Relaxed structures from a DFT study of one Zr atom on free-standing monolayer 1H-MoSe2 with two neighbouring empty Se columns

They can include metastable forms and reference structures, such as a clean host or a free molecule. Learned potentials proposed many of the starting structures, and made any amorphous part.

A slab (Mo27Se50Zr, net moment 2 μB), relaxed in r2SCAN+rVV10:
78
Lattice="14.8664 8.5831 0 -14.8664 8.5831 0 0 0 17" pbc="T T F"
Se -2.426 4.597 6.69
Se 0.773 0.528 6.841
Se 0.761 4.274 6.792
Se 7.439 4.309 6.85
Se 9.147 7.145 6.788
Se -7.445 7.18 6.844
Se -4.149 7.253 6.834
Se -0.766 7.289 6.827
Se -9.088 10.009 6.803
Se -2.468 10.025 6.833
Se 0.923 10.026 6.843
Se 4.21 10.03 6.843
Se -5.788 10.05 6.83
Se -0.809 12.758 6.771
Se -4.113 12.861 6.84
Se 2.504 12.951 6.816
Se -2.195 15.605 6.844
Se 4.076 4.157 6.862
Se -5.73 4.322 6.851
Se 2.538 7.114 6.863
Se 5.838 7.147 6.856
Se -10.884 7.36 6.851
Se 11.11 10.025 6.911
Se 7.572 10.052 6.87
Se 5.767 12.946 6.875
Mo 0.188 2.606 8.5
Mo -2.285 3.026 8.499
Mo 2.465 5.17 8.5
Mo 5.776 5.218 8.5
Mo -7.406 5.279 8.5
Mo 9.119 5.266 8.501
Mo -4.131 5.377 8.5
Mo -0.796 5.426 8.5
Mo 10.762 7.944 8.499
Mo -9.099 8.148 8.5
Mo 0.902 8.144 8.501
Mo 4.192 8.111 8.5
Mo 7.535 8.104 8.5
Mo -5.798 8.169 8.501
Mo -2.466 8.161 8.502
Mo -12.122 8.838 8.5
Zr 13.221 9.119 8.498
Mo -10.728 10.744 8.5
Mo -0.782 10.899 8.502
Mo -7.415 10.995 8.501
Mo -4.125 10.971 8.502
Mo 2.558 11 8.501
Mo 5.85 10.995 8.5
Mo 9.26 11.013 8.499
Mo -2.406 13.689 8.501
Mo 0.741 13.657 8.501
Mo 4.06 13.95 8.501
Mo -0.061 15.729 8.5
Se 4.076 4.157 10.138
Se -5.73 4.321 10.149
Se 2.539 7.113 10.138
Se 5.838 7.147 10.144
Se -10.885 7.361 10.149
Se 11.11 10.025 10.087
Se 7.572 10.052 10.129
Se 5.767 12.945 10.125
Se 0.773 0.528 10.158
Se 0.761 4.273 10.208
Se 7.439 4.309 10.152
Se 9.148 7.146 10.211
Se -7.446 7.179 10.157
Se -4.15 7.252 10.168
Se -0.766 7.288 10.176
Se -9.089 10.009 10.198
Se -2.468 10.025 10.17
Se 0.924 10.026 10.16
Se 4.211 10.029 10.158
Se -5.788 10.05 10.173
Se -0.809 12.759 10.232
Se -4.113 12.862 10.162
Se 2.505 12.951 10.186
Se -2.195 15.607 10.155
Se -2.426 4.596 10.31

A slab (Mo27Se50Zr, net moment 2 μB), relaxed in r2SCAN+rVV10:
78
Lattice="14.8664 8.5831 0 -14.8664 8.5831 0 0 0 17" pbc="T T F"
Se 1.091 0.731 6.697
Se 0.702 4.325 6.731
Se -10.8 7.091 6.722
Se -5.755 4.322 6.844
Se -2.469 4.401 6.786
Se -7.479 7.193 6.839
Se -4.154 7.234 6.833
Se -0.842 7.264 6.816
Se 0.874 10.04 6.848
Se -5.81 10.085 6.84
Se -2.455 10.113 6.833
Se 2.55 12.816 6.807
Se 5.836 12.839 6.836
Se -0.731 13.018 6.752
Se 4.043 4.186 6.882
Se 7.437 4.324 6.86
Se 2.479 7.125 6.855
Se 5.809 7.134 6.864
Se 9.196 7.233 6.89
Se 12.597 7.336 6.89
Se -9.242 10.027 6.874
Se 4.18 9.979 6.859
Se 7.522 10.018 6.861
Se 10.953 10.115 6.887
Se -4.058 12.978 6.859
Mo 0.275 15.495 6.898
Mo 0.223 2.602 8.402
Mo -12.523 7.672 8.354
Mo 3.921 2.29 8.524
Mo -2.223 2.65 8.502
Mo 2.41 5.188 8.493
Mo 5.747 5.215 8.504
Mo -7.42 5.267 8.49
Mo -4.142 5.328 8.495
Mo 9.133 5.299 8.508
Mo -0.865 5.37 8.476
Mo -9.201 8.105 8.474
Mo 0.826 8.137 8.495
Mo 4.147 8.076 8.511
Mo 7.484 8.116 8.517
Mo -5.815 8.173 8.485
Mo -2.487 8.202 8.485
Mo 10.891 8.21 8.549
Mo 2.534 10.947 8.524
Mo 5.841 10.945 8.509
Mo -7.496 10.986 8.49
Mo -4.116 11.05 8.488
Mo 9.179 11.009 8.512
Mo -0.762 11.052 8.482
Mo 1.057 13.801 8.502
Mo 4.157 13.791 8.473
Mo -2.347 13.934 8.499
Zr 14.327 8.39 8.829
Se 1.798 1.098 9.905
Se 4.03 4.201 10.135
Se 7.432 4.308 10.146
Se -10.879 7.101 10.142
Se 2.46 7.113 10.146
Se -7.495 7.201 10.125
Se -4.154 7.243 10.145
Se -9.239 10.008 10.122
Se -5.806 10.08 10.136
Se -2.447 10.114 10.136
Se 5.823 12.873 10.144
Se -4.049 12.954 10.135
Se -0.69 12.98 10.147
Se -5.76 4.338 10.154
Se 0.689 4.255 10.168
Se -2.453 4.414 10.201
Se 5.803 7.124 10.161
Se 9.171 7.216 10.158
Se -0.847 7.25 10.154
Se 0.841 10.044 10.155
Se 4.185 9.98 10.172
Se 7.518 10.027 10.168
Se 10.957 10.132 10.156
Se 2.612 12.865 10.245
Se 12.479 7.206 10.303

A slab (Mo27Se50Zr, net moment 2 μB), relaxed in r2SCAN+rVV10:
78
Lattice="14.8664 8.5831 0 -14.8664 8.5831 0 0 0 17" pbc="T T F"
Se -2.603 15.627 6.575
Se 0.737 4.368 6.829
Se -2.463 4.65 6.763
Se 9.013 7.127 6.816
Se -14.109 8.914 6.848
Se -4.202 12.835 6.823
Se -0.653 13.042 6.837
Se 7.37 4.271 6.949
Se -5.736 4.372 6.938
Se -4.188 7.313 6.929
Se -0.803 7.357 6.899
Se -5.857 10.059 6.946
Se -2.446 10.133 6.913
Se 0.94 10.064 6.933
Se 11.013 10.129 6.856
Se 2.696 12.759 6.879
Se 4.054 4.195 7.004
Se -10.904 7.123 6.959
Se 2.514 7.142 6.963
Se 5.797 7.125 6.958
Se -7.529 7.205 6.996
Se -9.262 10.014 7.028
Se 4.247 9.962 6.966
Se 7.562 10.032 6.953
Se 5.871 12.858 6.97
Mo -0.245 15.37 7.874
Zr 13.206 9.137 8.095
Mo 10.698 8.002 8.412
Mo -2.534 13.78 8.417
Mo 0.242 2.681 8.484
Mo -2.306 3.032 8.542
Mo 9.094 5.257 8.541
Mo 2.434 5.218 8.609
Mo 5.748 5.226 8.616
Mo -7.391 5.263 8.623
Mo -4.13 5.42 8.584
Mo -0.838 5.475 8.553
Mo -12.674 7.503 8.596
Mo 4.184 8.077 8.626
Mo 7.507 8.088 8.584
Mo -5.838 8.191 8.614
Mo -2.485 8.242 8.571
Mo 0.866 8.182 8.591
Mo 2.614 10.915 8.635
Mo 5.893 10.94 8.622
Mo -7.508 10.971 8.62
Mo -4.146 11.036 8.567
Mo -0.728 11.029 8.557
Mo 9.256 11.027 8.555
Mo 1.25 13.645 8.626
Mo 4.205 13.773 8.638
Mo 3.99 2.36 8.722
Mo -9.223 8.119 8.66
Se 1.972 1.239 9.838
Se -2.019 15.791 9.861
Se 11.138 10.006 10.022
Se -0.721 12.981 10.119
Se -5.688 4.319 10.242
Se 7.44 4.312 10.241
Se 9.196 7.153 10.218
Se -0.819 7.329 10.245
Se 7.629 10.02 10.228
Se -2.432 10.145 10.215
Se -4.087 12.947 10.208
Se 0.683 4.311 10.257
Se 4.067 4.274 10.292
Se -10.917 7.104 10.323
Se 2.48 7.142 10.258
Se 5.848 7.136 10.266
Se -7.489 7.191 10.273
Se -4.149 7.305 10.254
Se -9.192 10.026 10.307
Se 4.257 9.96 10.297
Se -5.804 10.09 10.259
Se 0.875 10.064 10.253
Se 5.888 12.846 10.291
Se -2.434 4.594 10.369
Se 2.671 12.796 10.425

A slab (Mo27Se50Zr), relaxed in r2SCAN+rVV10:
78
Lattice="14.8664 8.5831 0 -14.8664 8.5831 0 0 0 17" pbc="T T F"
Zr -1.22 1.243 6.612
Se 0.716 4.249 6.943
Se -13.423 9.386 6.874
Se -5.775 4.323 7.018
Se -2.468 4.338 6.985
Se -10.848 7.074 6.956
Se 2.473 7.099 7.024
Se 5.816 7.111 7.019
Se -7.499 7.182 7.028
Se -4.157 7.206 7.021
Se -0.845 7.205 7.018
Se 9.227 7.19 7.017
Se 0.842 10.016 7.014
Se 4.154 9.974 7.011
Se 7.493 9.998 7.006
Se -5.81 10.06 7.029
Se -2.461 10.082 7.013
Se 10.869 10.074 6.963
Se 5.818 12.832 6.999
Se -7.422 12.878 7.026
Se 2.509 12.865 6.98
Se -4.009 12.96 7.032
Se -0.662 12.986 7.014
Se -2.106 15.899 6.964
Se 4.034 4.161 7.056
Se -9.259 10.004 7.061
Mo 0.387 2.457 8.629
Mo -12.608 7.563 8.621
Mo 10.952 8.191 8.633
Mo 14.515 8.405 8.635
Mo 3.888 2.255 8.7
Mo -2.36 2.535 8.702
Mo -7.441 5.246 8.668
Mo 2.402 5.16 8.665
Mo 5.753 5.196 8.664
Mo -4.131 5.288 8.676
Mo -0.857 5.281 8.666
Mo -9.206 8.093 8.673
Mo -5.823 8.143 8.673
Mo 0.828 8.11 8.671
Mo 4.151 8.064 8.665
Mo 7.515 8.093 8.657
Mo -2.493 8.169 8.673
Mo 2.502 10.941 8.668
Mo 5.826 10.93 8.662
Mo -7.502 10.97 8.67
Mo -4.106 11.032 8.667
Mo -0.779 11.022 8.664
Mo 9.151 10.985 8.657
Mo 4.158 13.763 8.656
Mo -5.707 13.866 8.658
Mo -2.278 13.953 8.656
Mo 1.061 13.964 8.664
Se -13.021 9.598 10.156
Se -2.078 15.964 10.233
Se 4.038 4.171 10.302
Se -5.773 4.3 10.319
Se 7.449 4.304 10.305
Se -10.883 7.073 10.344
Se 2.475 7.097 10.31
Se 5.825 7.116 10.307
Se -7.502 7.174 10.317
Se -4.158 7.208 10.327
Se -0.84 7.2 10.324
Se 9.252 7.205 10.279
Se -9.247 9.995 10.309
Se 0.841 10.023 10.323
Se 4.16 9.974 10.32
Se 7.506 9.996 10.312
Se 10.882 10.049 10.319
Se -5.807 10.066 10.315
Se -2.458 10.089 10.326
Se 5.811 12.833 10.326
Se -4 12.977 10.289
Se -0.668 13.01 10.31
Se 0.707 4.221 10.356
Se -2.463 4.372 10.388
Se 2.513 12.876 10.353

A slab (Mo27Se50Zr, net moment 2 μB), relaxed in r2SCAN+rVV10:
78
Lattice="14.8664 8.5831 0 -14.8664 8.5831 0 0 0 17" pbc="T T F"
Se 12.479 7.207 6.697
Se -5.748 4.291 6.844
Se -2.42 4.414 6.754
Se -10.838 7.054 6.831
Se -4.132 7.219 6.827
Se -5.797 10.048 6.838
Se 0.875 10.01 6.846
Se -2.425 10.082 6.831
Se 2.596 12.836 6.798
Se 5.855 12.809 6.845
Se -4.032 12.92 6.841
Se -0.615 13.008 6.844
Se 0.709 4.195 6.858
Se 4.047 4.162 6.878
Se 2.487 7.076 6.875
Se 5.825 7.099 6.863
Se -7.478 7.158 6.853
Se -0.808 7.191 6.855
Se 9.193 7.184 6.864
Se 4.195 9.948 6.854
Se -9.215 9.974 6.865
Se 7.535 9.991 6.863
Se 10.895 10.08 6.853
Se -7.421 12.867 6.854
Se -13.017 9.593 7.096
Zr -0.439 16.797 8.172
Mo -2.387 2.6 8.498
Mo 2.417 5.147 8.526
Mo -7.408 5.231 8.504
Mo 5.765 5.183 8.509
Mo -4.12 5.305 8.475
Mo -0.846 5.288 8.527
Mo 4.169 8.045 8.515
Mo -9.169 8.077 8.506
Mo -5.8 8.138 8.488
Mo 0.85 8.108 8.51
Mo 7.51 8.078 8.512
Mo -2.468 8.171 8.49
Mo 10.892 8.168 8.501
Mo -10.923 10.835 8.476
Mo 2.543 10.917 8.504
Mo 5.859 10.913 8.514
Mo -7.478 10.954 8.495
Mo -4.096 11.008 8.482
Mo -0.744 11.03 8.487
Mo 9.189 10.982 8.517
Mo 4.218 13.733 8.523
Mo -5.712 13.845 8.491
Mo -2.312 13.912 8.451
Mo 1.183 13.917 8.497
Mo 0.382 2.486 8.647
Mo -12.502 7.476 8.598
Mo -1.311 1.076 10.103
Se 4.061 4.15 10.126
Se -7.458 7.169 10.144
Se -4.135 7.215 10.14
Se 9.209 7.164 10.141
Se -9.22 9.992 10.117
Se -5.785 10.048 10.135
Se -2.43 10.09 10.138
Se -7.404 12.862 10.14
Se -4.005 12.932 10.109
Se -0.63 13.013 10.112
Se -2.217 15.826 10.11
Se -5.736 4.321 10.151
Se -2.494 4.385 10.193
Se 2.489 7.095 10.161
Se 5.828 7.094 10.16
Se -0.83 7.22 10.164
Se 0.865 10.023 10.155
Se 4.187 9.953 10.166
Se 7.529 9.985 10.166
Se 10.908 10.026 10.248
Se 2.577 12.829 10.213
Se 5.87 12.806 10.183
Se 0.739 4.269 10.279
Se -10.771 7.03 10.268
Se -13.689 9.163 10.303

A slab (Mo27Se50Zr, net moment 2 μB), relaxed in r2SCAN+rVV10:
78
Lattice="14.8664 8.5831 0 -14.8664 8.5831 0 0 0 17" pbc="T T F"
Zr 0.316 16.015 6.707
Se 0.716 4.155 6.797
Se 4.089 4.21 6.819
Se -10.839 7.094 6.849
Se 2.477 7.087 6.848
Se -4.129 7.182 6.844
Se -0.829 7.159 6.829
Se 12.535 7.364 6.788
Se -9.146 9.996 6.828
Se 0.869 10.023 6.839
Se -5.766 10.062 6.841
Se -2.43 10.086 6.823
Se 2.569 12.852 6.831
Se -0.668 13.097 6.781
Se -5.766 4.311 6.874
Se -2.467 4.26 6.85
Se 7.468 4.315 6.855
Se 5.816 7.129 6.865
Se -7.466 7.174 6.866
Se 9.195 7.231 6.901
Se 4.176 9.976 6.867
Se 7.494 10.011 6.881
Se 10.866 10.092 6.881
Se 5.826 12.848 6.878
Se -4.019 12.991 6.86
Se -12.834 9.714 6.983
Mo -10.87 10.869 8.399
Mo -2.309 2.42 8.535
Mo 0.337 2.358 8.517
Mo 2.422 5.127 8.47
Mo -0.838 5.242 8.495
Mo 5.766 5.202 8.496
Mo -7.419 5.26 8.526
Mo -4.119 5.276 8.516
Mo 9.154 5.294 8.508
Mo -9.169 8.109 8.503
Mo -5.781 8.148 8.497
Mo 0.827 8.095 8.482
Mo 4.142 8.058 8.51
Mo 7.481 8.104 8.532
Mo -2.461 8.157 8.482
Mo 2.524 10.946 8.516
Mo 5.826 10.94 8.537
Mo -7.452 10.977 8.489
Mo -4.077 11.042 8.479
Mo 9.139 10.999 8.538
Mo -0.757 11.061 8.459
Mo 4.166 13.795 8.537
Mo 1.091 13.917 8.494
Mo -2.319 13.998 8.489
Mo -12.571 7.602 8.572
Mo 10.881 8.237 8.561
Mo 14.184 8.568 8.769
Se 4.048 4.154 10.089
Se 2.458 7.064 10.126
Se -0.827 7.171 10.141
Se -9.21 10.027 10.097
Se 0.829 10.024 10.129
Se -5.76 10.073 10.133
Se -2.416 10.098 10.119
Se -7.409 12.883 10.142
Se -4.002 12.969 10.121
Se -0.668 13.027 10.117
Se 0.737 4.154 10.179
Se -5.758 4.33 10.185
Se -2.44 4.289 10.185
Se 5.795 7.103 10.162
Se -7.46 7.206 10.151
Se -4.116 7.208 10.152
Se 9.182 7.202 10.172
Se 12.57 7.303 10.229
Se 4.153 9.963 10.179
Se 7.489 10.005 10.196
Se 10.877 10.106 10.202
Se 2.542 12.872 10.227
Se 5.83 12.854 10.193
Se -10.814 7.124 10.258
Se -13.698 9.221 10.293

A slab (Mo27Se50Zr), relaxed in r2SCAN+rVV10:
78
Lattice="14.8664 8.5831 0 -14.8664 8.5831 0 0 0 17" pbc="T T F"
Zr 0.737 15.333 6.604
Se 1.209 0.793 6.883
Se -10.847 7.098 6.909
Se -5.768 4.303 7.005
Se 0.704 4.273 6.956
Se 7.437 4.308 7.033
Se -2.466 4.357 6.96
Se 2.47 7.098 7.038
Se 5.81 7.115 7.033
Se -7.488 7.18 7.017
Se -4.156 7.205 7.014
Se -0.847 7.23 7.009
Se 9.236 7.211 7.036
Se 0.843 10.017 7.042
Se 4.15 9.977 7.027
Se 7.506 10 7.005
Se -5.808 10.072 7.025
Se -2.468 10.082 7.034
Se 10.958 10.087 7.022
Se 5.8 12.842 7.015
Se -0.73 12.943 7.005
Se 2.473 12.889 7.01
Se -4.031 12.973 7.044
Se -2.068 15.924 6.974
Se 4.035 4.157 7.078
Se -9.26 10.014 7.065
Mo 0.201 2.513 8.603
Mo -12.542 7.754 8.615
Mo 10.988 8.184 8.646
Mo 3.894 2.256 8.723
Mo -2.211 2.586 8.66
Mo -7.433 5.245 8.659
Mo 2.413 5.167 8.685
Mo 5.75 5.198 8.68
Mo -4.149 5.286 8.663
Mo -0.875 5.327 8.66
Mo 9.146 5.291 8.668
Mo -9.206 8.092 8.655
Mo 0.822 8.111 8.685
Mo 4.144 8.066 8.679
Mo 7.51 8.105 8.663
Mo -5.817 8.15 8.664
Mo -2.497 8.166 8.676
Mo 5.828 10.932 8.667
Mo -7.499 10.975 8.67
Mo -4.117 11.04 8.679
Mo -0.79 11.013 8.701
Mo 2.502 10.953 8.69
Mo 9.169 10.978 8.655
Mo 4.135 13.808 8.664
Mo -2.31 13.959 8.679
Mo -0.262 16.692 8.658
Mo 0.908 13.825 8.769
Se 1.738 1.12 10.16
Se 0.677 4.222 10.338
Se 4.036 4.18 10.326
Se -5.77 4.295 10.313
Se 7.444 4.304 10.316
Se -10.851 7.096 10.345
Se 2.469 7.098 10.33
Se 5.825 7.122 10.318
Se -7.496 7.176 10.298
Se -4.166 7.196 10.323
Se -0.852 7.21 10.341
Se 9.253 7.225 10.283
Se -9.239 9.995 10.307
Se 0.846 10.017 10.347
Se 4.168 9.978 10.329
Se 7.517 10.003 10.317
Se -5.813 10.063 10.317
Se -2.479 10.073 10.338
Se 10.959 10.074 10.29
Se 5.807 12.851 10.313
Se -4.034 12.982 10.306
Se -2.094 15.919 10.284
Se -2.464 4.348 10.367
Se -0.787 12.944 10.396
Se 2.557 12.859 10.388

A slab (Mo27Se50Zr), relaxed in r2SCAN+rVV10:
78
Lattice="14.8664 8.5831 0 -14.8664 8.5831 0 0 0 17" pbc="T T F"
Se -2.444 4.315 6.728
Se 0.766 4.195 6.785
Se 4.085 4.207 6.841
Se -5.787 4.279 6.819
Se 7.441 4.297 6.84
Se 2.483 7.108 6.822
Se 5.805 7.135 6.846
Se -7.489 7.16 6.832
Se -4.146 7.171 6.803
Se -0.82 7.159 6.798
Se -12.642 9.783 6.799
Se -9.166 9.999 6.847
Se -5.798 10.035 6.829
Se 0.842 10.022 6.804
Se 4.133 10.015 6.831
Se 7.468 10.008 6.84
Se 10.824 10 6.777
Se -2.461 10.054 6.801
Se -4.067 12.924 6.824
Se 5.756 12.878 6.837
Se -0.73 12.984 6.8
Se 2.424 12.967 6.808
Se -2.249 15.85 6.755
Se -10.898 7.167 6.855
Se 9.192 7.186 6.857
Mo 0.646 2.245 8.417
Mo -2.404 2.395 8.385
Mo -4.118 5.241 8.439
Mo -0.837 5.217 8.428
Mo -2.475 8.129 8.449
Mo -2.364 13.917 8.445
Mo 0.844 14.068 8.442
Mo -0.481 16.483 8.357
Mo -7.448 5.244 8.481
Mo 2.434 5.176 8.466
Mo 5.764 5.211 8.489
Mo -12.668 7.929 8.499
Mo -9.163 8.101 8.494
Mo -5.803 8.113 8.471
Mo 0.832 8.102 8.458
Mo 4.13 8.091 8.483
Mo 7.487 8.103 8.493
Mo 10.928 8.151 8.475
Mo -10.873 10.873 8.484
Mo -7.467 10.968 8.487
Mo -4.107 11.001 8.468
Mo -0.79 11.009 8.453
Mo 2.461 10.997 8.467
Mo 5.792 10.964 8.489
Mo 9.152 10.954 8.476
Mo -5.73 13.847 8.483
Mo 4.076 13.847 8.486
Se 0.735 4.147 10.097
Se -2.448 4.24 10.089
Se 4.068 4.218 10.12
Se -5.761 4.293 10.112
Se -0.829 7.139 10.091
Se 2.461 7.106 10.118
Se 5.797 7.137 10.134
Se -10.894 7.157 10.147
Se -7.47 7.16 10.133
Se -4.125 7.154 10.104
Se 9.212 7.184 10.117
Se -9.167 10.007 10.13
Se -5.781 10.03 10.121
Se -2.449 10.045 10.111
Se 0.83 10.019 10.114
Se 4.114 10.02 10.129
Se 7.479 10.015 10.138
Se -7.418 12.881 10.134
Se -4.041 12.926 10.109
Se 5.758 12.882 10.135
Se -0.725 12.98 10.095
Se 2.393 12.965 10.115
Se -12.706 9.826 10.17
Se 10.924 10.016 10.156
Se -2.119 15.839 10.161
Zr -0.978 1.185 10.272

A slab (Mo27Se50Zr, net moment 2 μB), relaxed in r2SCAN+rVV10:
78
Lattice="14.8664 8.5831 0 -14.8664 8.5831 0 0 0 17" pbc="T T F"
Se -10.768 7.259 6.638
Se -14.141 8.952 6.649
Se 0.907 4.237 6.749
Se -8.999 9.991 6.665
Se -2.36 4.154 6.843
Se 4.165 4.227 6.762
Se -5.724 4.253 6.819
Se -7.384 7.129 6.769
Se -4.058 7.092 6.802
Se -0.756 7.103 6.819
Se 2.557 7.12 6.832
Se 5.857 7.144 6.828
Se 9.217 7.183 6.84
Se -5.703 9.99 6.772
Se -2.405 9.987 6.8
Se 0.898 10.011 6.826
Se 4.168 10.047 6.827
Se 7.498 10.02 6.842
Se -7.372 12.9 6.799
Se -4.068 12.868 6.801
Se -0.781 12.892 6.803
Se 5.755 12.921 6.819
Se 2.39 13.028 6.833
Se 10.926 10.003 6.885
Se -2.223 15.748 6.871
Mo -12.091 8.78 8.145
Mo 0.92 2.297 8.32
Mo -10.637 10.812 8.327
Mo -7.404 5.251 8.446
Mo -9.078 8.141 8.379
Mo -5.735 8.078 8.433
Mo -4.072 10.942 8.45
Mo -7.37 10.954 8.41
Mo 4.078 13.993 8.423
Mo -4.048 5.182 8.466
Mo -0.756 5.157 8.457
Mo 2.533 5.161 8.453
Mo 5.822 5.209 8.463
Mo -2.421 8.07 8.457
Mo 0.898 8.079 8.473
Mo 4.2 8.107 8.478
Mo 7.516 8.1 8.488
Mo 10.883 8.113 8.515
Mo -0.769 10.934 8.476
Mo 2.51 11.024 8.475
Mo 5.813 11.004 8.476
Mo 9.174 10.952 8.493
Mo -5.705 13.826 8.466
Mo -2.428 13.789 8.484
Mo 0.65 13.981 8.516
Mo -0.382 16.141 8.517
Mo -2.284 2.306 8.559
Se -10.969 7.456 9.984
Se -0.419 1.083 10.119
Se 4.138 4.117 10.135
Se -2.395 4.207 10.146
Se 0.904 4.206 10.147
Se -5.743 4.287 10.118
Se -4.086 7.114 10.1
Se -0.767 7.102 10.106
Se 2.556 7.102 10.108
Se 5.847 7.126 10.127
Se 9.192 7.145 10.139
Se -7.439 7.165 10.072
Se -9.048 9.988 10.066
Se -5.74 9.986 10.088
Se -2.428 9.979 10.118
Se 0.897 10.009 10.125
Se 4.166 10.049 10.129
Se 7.483 10.03 10.132
Se -7.373 12.849 10.091
Se -4.087 12.837 10.127
Se 5.738 12.974 10.079
Se 2.436 13.053 10.101
Se 10.859 9.993 10.168
Se -0.8 12.863 10.179
Se -2.28 15.674 10.154
Zr 2.28 1.838 10.362

A slab (Mo27Se50Zr), relaxed in r2SCAN+rVV10:
78
Lattice="14.8664 8.5831 0 -14.8664 8.5831 0 0 0 17" pbc="T T F"
Se 0.898 0.546 6.582
Se -0.801 12.821 6.794
Se 4.187 4.207 6.905
Se 2.573 7.114 6.918
Se 5.899 7.165 6.938
Se -10.828 7.343 6.869
Se -5.746 9.996 6.947
Se -2.442 9.95 6.916
Se 0.911 9.987 6.896
Se 4.227 10.04 6.92
Se -7.34 12.889 6.94
Se -4.062 12.875 6.91
Se 2.519 12.943 6.852
Se -2.256 15.815 6.895
Se 0.907 4.095 6.964
Se -5.714 4.293 7.02
Se -4.088 7.102 6.986
Se -0.756 7.066 6.952
Se -7.443 7.191 6.997
Se 9.25 7.212 6.979
Se -9.098 10.04 6.952
Se 10.962 10.026 7.039
Se 7.552 10.055 6.989
Se 5.789 12.962 6.98
Se -2.359 4.152 7.068
Mo 14.19 8.552 8.376
Mo -12.278 8.724 8.416
Mo -0.765 10.943 8.521
Mo 2.545 11.015 8.536
Mo -2.335 13.793 8.514
Mo 0.797 13.781 8.467
Mo 1.194 2.235 8.621
Mo -0.709 5.169 8.641
Mo 2.574 5.173 8.563
Mo 5.86 5.235 8.58
Mo -7.41 5.285 8.643
Mo -5.751 8.114 8.632
Mo -2.408 8.067 8.602
Mo 0.911 8.078 8.562
Mo 4.218 8.116 8.571
Mo 7.544 8.125 8.617
Mo 10.95 8.12 8.643
Mo -9.162 8.17 8.618
Mo -10.787 10.905 8.578
Mo -7.385 10.985 8.604
Mo -4.07 10.96 8.577
Mo 5.833 11.014 8.606
Mo -5.677 13.851 8.591
Mo 4.046 13.983 8.557
Mo -4.054 5.22 8.675
Mo 9.203 10.972 8.676
Mo -2.274 2.284 8.782
Se 4.184 4.22 10.233
Se -0.721 7.127 10.248
Se 2.571 7.122 10.205
Se 5.86 7.151 10.239
Se -11.073 7.391 10.243
Se -2.397 10.006 10.22
Se 0.902 10.017 10.185
Se 4.169 10.045 10.224
Se -7.348 12.902 10.243
Se -4.005 12.893 10.208
Se -0.748 12.857 10.193
Se 2.432 12.986 10.197
Se 5.718 12.971 10.229
Se -2.062 15.736 10.155
Zr 0.842 16 10.23
Se 1.014 4.199 10.266
Se -5.741 4.309 10.312
Se -2.358 4.27 10.342
Se -7.466 7.204 10.276
Se -4.071 7.161 10.286
Se 9.237 7.166 10.26
Se -5.726 10.038 10.264
Se 7.489 10.038 10.279
Se -9.127 10.065 10.264
Se -0.386 1.397 10.418
Se 10.879 9.997 10.359

A slab (Mo27Se50Zr, net moment 2 μB), relaxed in r2SCAN+rVV10:
78
Lattice="14.8664 8.5831 0 -14.8664 8.5831 0 0 0 17" pbc="T T F"
Se 1.144 0.691 6.707
Se 0.768 4.233 6.744
Se -2.442 4.343 6.775
Se -10.895 7.142 6.824
Se 2.516 7.1 6.848
Se -4.156 7.195 6.823
Se -0.813 7.201 6.807
Se -5.812 10.046 6.841
Se 0.877 10.011 6.816
Se 4.19 9.995 6.849
Se -2.451 10.063 6.806
Se -4.033 12.93 6.831
Se -0.671 12.946 6.801
Se 2.499 12.906 6.818
Se -2.255 15.812 6.771
Se 4.086 4.173 6.902
Se -5.765 4.285 6.872
Se 5.85 7.138 6.868
Se -7.514 7.176 6.875
Se 9.236 7.212 6.882
Se -9.237 10.008 6.912
Se 7.543 10.021 6.882
Se 10.953 10.07 6.884
Se -7.408 12.887 6.86
Se 5.802 12.861 6.86
Mo -0.35 16.58 8.226
Mo 0.304 2.472 8.43
Mo -2.288 13.883 8.441
Mo -2.263 2.563 8.507
Mo -7.436 5.248 8.519
Mo 2.445 5.167 8.496
Mo 5.786 5.22 8.512
Mo -4.118 5.292 8.485
Mo -0.83 5.289 8.463
Mo -12.652 7.693 8.485
Mo -9.21 8.113 8.532
Mo -5.811 8.138 8.492
Mo 0.851 8.107 8.474
Mo 4.171 8.082 8.503
Mo 7.53 8.111 8.523
Mo -2.473 8.154 8.464
Mo 10.97 8.156 8.513
Mo -7.473 10.972 8.506
Mo -4.102 11.006 8.471
Mo -0.766 10.994 8.464
Mo 2.516 10.958 8.486
Mo 5.839 10.953 8.519
Mo 9.207 10.976 8.542
Mo 4.126 13.817 8.507
Mo -5.699 13.86 8.495
Mo 0.946 13.954 8.468
Mo 3.983 2.315 8.6
Se 2.004 1.193 10.02
Se 2.485 7.109 10.134
Se -4.132 7.207 10.134
Se -0.82 7.2 10.123
Se 9.247 7.187 10.142
Se 0.857 10.012 10.128
Se -5.779 10.051 10.137
Se -2.443 10.063 10.121
Se -7.39 12.889 10.147
Se -4.001 12.926 10.102
Se -0.688 12.943 10.121
Se 0.732 4.229 10.151
Se 4.09 4.243 10.171
Se -5.745 4.32 10.163
Se -2.445 4.378 10.169
Se -10.904 7.122 10.204
Se 5.836 7.138 10.159
Se -7.484 7.181 10.153
Se -9.171 10.016 10.182
Se 4.161 9.996 10.157
Se 7.525 10.016 10.178
Se 11.014 10.035 10.22
Se 2.461 12.896 10.152
Se 5.791 12.865 10.172
Se -2.219 15.75 10.218
Zr -0.828 0.836 10.293
